DFT results

When Mn3Ni2PdAs3 [Amm2] is calculated with DFT (r2SCAN), the shear elastic modulus is 35 GPa and the elastic modulus is 96 GPa.
When EuBeP [P-6m2] is calculated with DFT (r2SCAN), the bulk modulus B is 76 GPa.
We ran r²SCAN+rVV10 on BaGa2Se4 [I-4] and found that its ΔHf is -1.22 eV atom⁻¹.
We ran r²SCAN+rVV10 on KFeTe2 [I-4m2] and found that its ρ is 4.65 g/cm^3 and its cohesive energy per atom is 3.25 eV atom⁻¹.
We ran DFT (r2SCAN) on NaBe2(BO3)F2 [C2] and found that its magnetic moment is 0.00 μB/atom.
When CsReBr4 [C2/c] is calculated with r²SCAN+rVV10, the ρ is 5.45 g/cm^3 and the cohesive energy per atom is 3.24 eV atom⁻¹. Experimentally, CsReBr4 (Pbca) has a density of 5.11 g/cm³ (single crystal, X-ray density, X-ray diffraction).
When CsLuCd2Te4 [P3m1] is calculated with mBJ, the calculated mBJ band gap indirectness (E_dir − Eg) is 0.02 eV.
We ran hybrid DFT (HSE06) on CaBe2P2 [P-3m1] and found that its calculated smallest direct gap is 2.18 eV.
We ran DFT (r2SCAN) on NaCu2Ti2Te4 [R3m] and found that its largest local moment is 1.31 Bohr magnetons, its μ_0M_s is 0.16 T, its Fermi-level spin polarization magnitude is 100 % and its FM stabilisation energy against the most favourable competing order is 2 meV per magnetic atom.
We ran DFT (PBE) on Rb2UO2Cl4 [C2/m] and found that its ΔHf is -2.28 eV atom⁻¹.
When YBS3 [Pna21] is calculated with DFT (PBE), the mean atomic volume is 19.4 Å3/atom.
We ran DFT (PBE) on Pb2SbF7 [C2/c] and found that its calculated band-gap energy is 4.31 eV.
When Ti7Ta2C6 [R-3] is calculated with DFT (r2SCAN), the ρ is 6.94 g/cm^3, the energy relative to the most stable decomposition products is 63 meV atom⁻¹, the cohesive energy per atom is 7.12 eV atom⁻¹ and the density of states at the Fermi level is 0.69 per eV per atom.
We ran r²SCAN+rVV10 on Cu2Mg7O10 [C2/m] and found that its ρ is 4.21 g/cm^3, its energy relative to the most stable decomposition products is 34 meV atom⁻¹ and its cohesive energy per atom is 4.98 eV atom⁻¹.
When elpasolite Cs2NaBiF6 is calculated with DFT (PBE), the shear elastic modulus is 15.1 GPa and the elastic modulus is 38 GPa.
When Cs4PbSn3 [Cc] is calculated with mBJ, the calculated mBJ band gap is 1.52 eV.